With PBEsol + Boltzmann transport with a constant mean free path, we obtain for Cu2As (space group P4/nmm) (r2SCAN structure) (remark: the same calculation in r2SCAN missed its lab check) an ordinary weak-field Hall coefficient at 295 K (negative if electron-like) (field along a) of 0.291 ×10⁻¹⁰ m³/C, an ordinary weak-field Hall coefficient at 295 K (negative if electron-like) (field along c) of 1.71 ×10⁻¹⁰ m³/C and an ordinary weak-field Hall coefficient at 295 K (negative if electron-like) (averaged over directions) of 0.764 ×10⁻¹⁰ m³/C.
With LAK + Boltzmann transport with a constant relaxation time, we obtain for Na2PdH2 (space group I4/mmm) (r2SCAN structure) (remark: the same calculation in r2SCAN missed its lab check on Hall coefficients for a constant mean free path; so anisotropic that a polycrystal's value can lie far from the mean) an ordinary weak-field Hall coefficient at 295 K (negative if electron-like) (field along a) of -210 ×10⁻¹⁰ m³/C, an ordinary weak-field Hall coefficient at 295 K (negative if electron-like) (field along c) of -26.6 ×10⁻¹⁰ m³/C and an ordinary weak-field Hall coefficient at 295 K (negative if electron-like) (averaged over directions) of -149 ×10⁻¹⁰ m³/C.
With r²SCAN + Boltzmann transport with a constant relaxation time, we obtain for alpha-elemental gallium (r2SCAN structure, axes a < c < b) (remark: this method missed its lab check on Hall coefficients for a constant mean free path; a component's sign depends on the scattering that is assumed; so anisotropic that a polycrystal's value can lie far from the mean) an ordinary weak-field Hall coefficient at 295 K (negative if electron-like) (field along a) of -5.49 ×10⁻¹⁰ m³/C, an ordinary weak-field Hall coefficient at 295 K (negative if electron-like) (field along b) of -1.21 ×10⁻¹⁰ m³/C, an ordinary weak-field Hall coefficient at 295 K (negative if electron-like) (field along c) of -6.10 ×10⁻¹⁰ m³/C and an ordinary weak-field Hall coefficient at 295 K (negative if electron-like) (averaged over directions) of -4.27 ×10⁻¹⁰ m³/C.
With PBEsol + Boltzmann transport with a constant relaxation time, we obtain for Hf5Sn3 (space group P63/mcm) (r2SCAN structure) (remark: the same calculation in r2SCAN missed its lab check on Hall coefficients for a constant mean free path) an ordinary weak-field Hall coefficient at 295 K (negative if electron-like) (field along a) of -1.45 ×10⁻¹⁰ m³/C, an ordinary weak-field Hall coefficient at 295 K (negative if electron-like) (field along c) of 12.0 ×10⁻¹⁰ m³/C and an ordinary weak-field Hall coefficient at 295 K (negative if electron-like) (averaged over directions) of 3.02 ×10⁻¹⁰ m³/C.
With r²SCAN + Boltzmann transport with a constant mean free path, we obtain for Sc3RhC4 (space group C2/m) (r2SCAN structure, axes c < a < b) (remark: this method missed its lab check; so anisotropic that a polycrystal's value can lie far from the mean) an ordinary weak-field Hall coefficient at 295 K (negative if electron-like) (averaged over directions) of 13.0 ×10⁻¹⁰ m³/C.
With LAK + Boltzmann transport with a constant mean free path, we obtain for Y2Ru3Ge5 (space group Ibam) (r2SCAN structure, axes c < a < b) (remark: the same calculation in r2SCAN missed its lab check; the mean Hall coefficient's sign depends on the scattering that is assumed; so anisotropic that a polycrystal's value can lie far from the mean) an ordinary weak-field Hall coefficient at 295 K (negative if electron-like) (field along a) of -12.6 ×10⁻¹⁰ m³/C, an ordinary weak-field Hall coefficient at 295 K (negative if electron-like) (field along b) of 5.21 ×10⁻¹⁰ m³/C, an ordinary weak-field Hall coefficient at 295 K (negative if electron-like) (field along c) of 0.938 ×10⁻¹⁰ m³/C and an ordinary weak-field Hall coefficient at 295 K (negative if electron-like) (averaged over directions) of -2.15 ×10⁻¹⁰ m³/C.
Calculations on Y3Os (space group Pnma) (r2SCAN structure, axes c < a < b) with HSE06 + Boltzmann transport with a constant mean free path (remark: the same calculation in r2SCAN missed its lab check) yield an ordinary weak-field Hall coefficient at 295 K (negative if electron-like) (field along a) of -1.72 ×10⁻¹⁰ m³/C, an ordinary weak-field Hall coefficient at 295 K (negative if electron-like) (field along b) of -11.8 ×10⁻¹⁰ m³/C, an ordinary weak-field Hall coefficient at 295 K (negative if electron-like) (field along c) of -1.99 ×10⁻¹⁰ m³/C and an ordinary weak-field Hall coefficient at 295 K (negative if electron-like) (averaged over directions) of -5.16 ×10⁻¹⁰ m³/C.
With r²SCAN+SOC + Boltzmann transport with a constant relaxation time, we obtain for MoNiP2 (space group P6_3/mmc) (r2SCAN structure) (remark: the same calculation in r2SCAN missed its lab check on Hall coefficients for a constant mean free path; the mean Hall coefficient's sign depends on the scattering that is assumed) an ordinary weak-field Hall coefficient at 295 K (negative if electron-like) (field along a) of 5.15 ×10⁻¹⁰ m³/C, an ordinary weak-field Hall coefficient at 295 K (negative if electron-like) (field along c) of -7.28 ×10⁻¹⁰ m³/C and an ordinary weak-field Hall coefficient at 295 K (negative if electron-like) (averaged over directions) of 1.01 ×10⁻¹⁰ m³/C.
With LAK + Boltzmann transport with a constant relaxation time, we obtain for AgAuCd2 (space group Fm-3m) (r2SCAN structure) (remark: the same calculation in r2SCAN missed its lab check on Hall coefficients for a constant mean free path; the lattice has imaginary phonons at 295 K in one or more functionals) an ordinary weak-field Hall coefficient at 295 K (negative if electron-like) of 0.372 ×10⁻¹⁰ m³/C.
With HSE06 + Boltzmann transport with a constant relaxation time, we obtain for Pd3Bi2S2 (space group C2/m) (r2SCAN structure, axes c < b < a) (remark: the same calculation in r2SCAN missed its lab check on Hall coefficients for a constant mean free path; so anisotropic that a polycrystal's value can lie far from the mean) an ordinary weak-field Hall coefficient at 295 K (negative if electron-like) (averaged over directions) of 4.00 ×10⁻¹⁰ m³/C.
With PBEsol + Boltzmann transport with a constant mean free path, we obtain for Li2RhIn (space group F-43m) (r2SCAN structure) (remark: the same calculation in r2SCAN missed its lab check; the mean Hall coefficient's sign depends on the scattering that is assumed) an ordinary weak-field Hall coefficient at 295 K (negative if electron-like) of -0.377 ×10⁻¹⁰ m³/C.
Calculations on SrCu4As2 (space group R-3m) (r2SCAN structure) with r²SCAN + Boltzmann transport with a constant relaxation time (remark: this method missed its lab check on Hall coefficients for a constant mean free path) yield an ordinary weak-field Hall coefficient at 295 K (negative if electron-like) (field along a) of -9.15 ×10⁻¹⁰ m³/C, an ordinary weak-field Hall coefficient at 295 K (negative if electron-like) (field along c) of 12.8 ×10⁻¹⁰ m³/C and an ordinary weak-field Hall coefficient at 295 K (negative if electron-like) (averaged over directions) of -1.85 ×10⁻¹⁰ m³/C.
With r²SCAN + Boltzmann transport with a constant relaxation time, we obtain for Li4RhH5 (space group I4/mmm) (r2SCAN structure) (remark: this method missed its lab check on Hall coefficients for a constant mean free path) an ordinary weak-field Hall coefficient at 295 K (negative if electron-like) (field along a) of -0.556 ×10⁻¹⁰ m³/C, an ordinary weak-field Hall coefficient at 295 K (negative if electron-like) (field along c) of -5.36 ×10⁻¹⁰ m³/C and an ordinary weak-field Hall coefficient at 295 K (negative if electron-like) (averaged over directions) of -2.16 ×10⁻¹⁰ m³/C.
Calculations on HfMoGe (space group Pnma) (r2SCAN structure, axes b < a < c) with PBEsol + Boltzmann transport with a constant relaxation time (remark: the same calculation in r2SCAN missed its lab check on Hall coefficients for a constant mean free path; a component's sign depends on the scattering that is assumed) yield an ordinary weak-field Hall coefficient at 295 K (negative if electron-like) (field along a) of -2.77 ×10⁻¹⁰ m³/C, an ordinary weak-field Hall coefficient at 295 K (negative if electron-like) (field along b) of -6.09 ×10⁻¹⁰ m³/C, an ordinary weak-field Hall coefficient at 295 K (negative if electron-like) (field along c) of -0.866 ×10⁻¹⁰ m³/C and an ordinary weak-field Hall coefficient at 295 K (negative if electron-like) (averaged over directions) of -3.24 ×10⁻¹⁰ m³/C.
Calculations on La4Si4I3 (space group C2/m) (r2SCAN structure, axes b < c < a) with r²SCAN + Boltzmann transport with a constant mean free path (remark: this method missed its lab check; without dispersion, so weakly bound layers or chains may lie too far apart; may not be converged; the bands' parts of the mean Hall coefficient nearly cancel, so unequal scattering could change even its sign; so anisotropic that a polycrystal's value can lie far from the mean; numerically unsure, as it hardly conducts in one direction) yield an ordinary weak-field Hall coefficient at 295 K (negative if electron-like) (averaged over directions) of -13.1 ×10⁻¹⁰ m³/C.
Calculations on W2N (space group I41/amd) (r2SCAN structure) with LAK + Boltzmann transport with a constant mean free path (remark: the same calculation in r2SCAN missed its lab check; the lattice has imaginary phonons at 295 K in one or more functionals) yield an ordinary weak-field Hall coefficient at 295 K (negative if electron-like) (field along a) of -2.21 ×10⁻¹⁰ m³/C, an ordinary weak-field Hall coefficient at 295 K (negative if electron-like) (field along c) of -1.29 ×10⁻¹⁰ m³/C and an ordinary weak-field Hall coefficient at 295 K (negative if electron-like) (averaged over directions) of -1.90 ×10⁻¹⁰ m³/C.
With r²SCAN+SOC + Boltzmann transport with a constant mean free path, we obtain for In4PbBi3 (space group I4/mcm) (r2SCAN structure) (remark: the same calculation in r2SCAN missed its lab check; without dispersion, so weakly bound layers or chains may lie too far apart; so anisotropic that a polycrystal's value can lie far from the mean) an ordinary weak-field Hall coefficient at 295 K (negative if electron-like) (field along a) of 1.56 ×10⁻¹⁰ m³/C, an ordinary weak-field Hall coefficient at 295 K (negative if electron-like) (field along c) of 0.936 ×10⁻¹⁰ m³/C and an ordinary weak-field Hall coefficient at 295 K (negative if electron-like) (averaged over directions) of 1.35 ×10⁻¹⁰ m³/C.
With HSE06 + Boltzmann transport with a constant mean free path, we obtain for Fe2P-type Pt2Ge (space group P-62m) (r2SCAN structure) (remark: the same calculation in r2SCAN missed its lab check; the mean Hall coefficient's sign depends on the scattering that is assumed) an ordinary weak-field Hall coefficient at 295 K (negative if electron-like) (field along a) of 5.62 ×10⁻¹⁰ m³/C, an ordinary weak-field Hall coefficient at 295 K (negative if electron-like) (field along c) of -4.61 ×10⁻¹⁰ m³/C and an ordinary weak-field Hall coefficient at 295 K (negative if electron-like) (averaged over directions) of 2.21 ×10⁻¹⁰ m³/C.
With HSE06 + Boltzmann transport with a constant relaxation time, we obtain for CaRu2Ge2 (space group I4/mmm) (r2SCAN structure) (remark: the same calculation in r2SCAN missed its lab check on Hall coefficients for a constant mean free path; so anisotropic that a polycrystal's value can lie far from the mean) an ordinary weak-field Hall coefficient at 295 K (negative if electron-like) (field along a) of -14.0 ×10⁻¹⁰ m³/C, an ordinary weak-field Hall coefficient at 295 K (negative if electron-like) (field along c) of 3.05 ×10⁻¹⁰ m³/C and an ordinary weak-field Hall coefficient at 295 K (negative if electron-like) (averaged over directions) of -8.30 ×10⁻¹⁰ m³/C.
With r²SCAN+SOC + Boltzmann transport with a constant relaxation time, we obtain for La2Al3Ge4 (space group Cmce) (r2SCAN structure, axes a < c < b) (remark: the same calculation in r2SCAN missed its lab check on Hall coefficients for a constant mean free path; the mean Hall coefficient's sign depends on the scattering that is assumed; so anisotropic that a polycrystal's value can lie far from the mean) an ordinary weak-field Hall coefficient at 295 K (negative if electron-like) (field along a) of -0.367 ×10⁻¹⁰ m³/C, an ordinary weak-field Hall coefficient at 295 K (negative if electron-like) (field along b) of 5.18 ×10⁻¹⁰ m³/C, an ordinary weak-field Hall coefficient at 295 K (negative if electron-like) (field along c) of -2.52 ×10⁻¹⁰ m³/C and an ordinary weak-field Hall coefficient at 295 K (negative if electron-like) (averaged over directions) of 0.767 ×10⁻¹⁰ m³/C.
Calculations on Ca2Cu2Ga (space group Immm) (r2SCAN structure, axes a < b < c) with r²SCAN + Boltzmann transport with a constant relaxation time (remark: this method missed its lab check on Hall coefficients for a constant mean free path; the mean Hall coefficient's sign depends on the scattering that is assumed; so anisotropic that a polycrystal's value can lie far from the mean) yield an ordinary weak-field Hall coefficient at 295 K (negative if electron-like) (field along a) of -2.84 ×10⁻¹⁰ m³/C, an ordinary weak-field Hall coefficient at 295 K (negative if electron-like) (field along b) of 0.789 ×10⁻¹⁰ m³/C, an ordinary weak-field Hall coefficient at 295 K (negative if electron-like) (field along c) of 1.39 ×10⁻¹⁰ m³/C and an ordinary weak-field Hall coefficient at 295 K (negative if electron-like) (averaged over directions) of -0.221 ×10⁻¹⁰ m³/C.
Calculations on cubic Laves phase YPt2 (r2SCAN structure) with HSE06 + Boltzmann transport with a constant mean free path (remark: the same calculation in r2SCAN missed its lab check) yield an ordinary weak-field Hall coefficient at 295 K (negative if electron-like) of 2.77 ×10⁻¹⁰ m³/C.
With PBEsol + Boltzmann transport with a constant mean free path, we obtain for CaZnGe (space group P6_3/mmc) (r2SCAN structure) (remark: the same calculation in r2SCAN missed its lab check; the mean Hall coefficient's sign depends on the scattering that is assumed) an ordinary weak-field Hall coefficient at 295 K (negative if electron-like) (field along a) of -56.0 ×10⁻¹⁰ m³/C, an ordinary weak-field Hall coefficient at 295 K (negative if electron-like) (field along c) of 12.9 ×10⁻¹⁰ m³/C and an ordinary weak-field Hall coefficient at 295 K (negative if electron-like) (averaged over directions) of -33.0 ×10⁻¹⁰ m³/C.
Calculations on Zr5AgSb3 (space group P6_3/mcm) (r2SCAN structure) with r²SCAN + Boltzmann transport with a constant relaxation time (remark: this method missed its lab check on Hall coefficients for a constant mean free path; so anisotropic that a polycrystal's value can lie far from the mean) yield an ordinary weak-field Hall coefficient at 295 K (negative if electron-like) (field along a) of -2.41 ×10⁻¹⁰ m³/C, an ordinary weak-field Hall coefficient at 295 K (negative if electron-like) (field along c) of -26.4 ×10⁻¹⁰ m³/C and an ordinary weak-field Hall coefficient at 295 K (negative if electron-like) (averaged over directions) of -10.4 ×10⁻¹⁰ m³/C.